According to SevenNet-0 (machine-learned potential), Ba2Sr2P2O [I4/mmm] has a shear modulus (Hill average) of 21.74 GPa, a Young's modulus (Hill average) of 56.14 GPa, an elastic constant C11 of 86.34 GPa, an elastic constant C12 of 28.27 GPa, an elastic constant C13 of 23.92 GPa and an elastic constant C33 of 79.46 GPa. At the rev-vdW-DF2 level, the Ba2Se3 (110) surface [I4_1md] (12.8 Å thick) shows an ionization energy of 4.78 eV. According to BLYP, Ni substituting for Cu (site 9 of 10) in AgCu19 [P-1] (1 in 38) has a density of states within about 0.4 eV of the Fermi level of 0.297 states/eV per atom. At the r2SCAN+D3(BJ) level, Hf2VSnSe8 [P2/m] (remark: not the ground state; doubtful: the cells may differ in a second way, such as a distortion that only some of them made, so their differences needn't come from the stated change) shows a computed band gap of 0.00 eV. At the BEEF-vdW level, WCr3B4 [Pc] shows a density of states within about 0.4 eV of the Fermi level of 0.610 states/eV per atom and an energy of mixing from CrB and WB in the I41/amd structure of 14.73 meV/atom. At the DFT (PBEsol) level, a (100)-oriented slab of Ga3Ta5 (with a thickness of about 10 Å) shows a density of states within about 0.2 eV of the Fermi level of 0.837 states/eV per atom. According to DFT-LDA, the AgNbZr2 (110) surface [P4/mmm] (4.8 Å thick) has a density of states within about 0.2 eV of the Fermi level of 1.221 states/eV per atom. According to DFT (r2SCAN), a Pt atom occupying a Cu lattice site in In2CuPd5 [Pbam] (1-in-4 replacement) has a substitution energy of 0.09 eV. At the HSEsol level, the AlPt8 (100) surface [I4/mmm] (12.4 Å thick) shows a work function of 5.25 eV. According to DFT (PBEsol), the CuPt2 (0001) surface [P6_3/mmc] (6.6 Å thick) has a computed band gap of 0.00 eV. At the DFT (r2SCAN) level, a La atom occupying a Ba lattice site in BiBa4Se2 [I4_1/amd] (1-in-16 replacement) shows a lattice constant a of 10.63 Å, a lattice constant c of 10.39 Å, a mean distance from the doped site to its 6 nearest neighbours of 3.356 Å and a change in volume per atom of -1.669 %. At the WC level, an Ir atom occupying a Pd lattice site in PdSe2 [Pbca] (1-in-8 replacement) (remark: doubtful: it includes the strain energy of another functional's geometry) shows a substitution energy of -0.06 eV. At the DFT (r2SCAN) level, the Fe3MnHf4 (110) surface [P4/mmm] (11.0 Å thick) (remark: doubtful) shows a work function of 4.51 eV. At the DFT (r2SCAN) level, a neutral missing N atom (6-fold site) in Ta3TiMg3N8 [R-3m] (30-atom simulation cell, with respect to the elemental phases) shows a formation energy of 3.93 eV. At the DFT (PBEsol) level, the Cu5Pd4 (100) surface [I4/mmm] (8.0 Å thick) shows a surface energy of 1.97 J/m². At the DFT (PBEsol) level, Sn2InNi8 [Immm] shows an elastic Debye temperature of 335.5 K.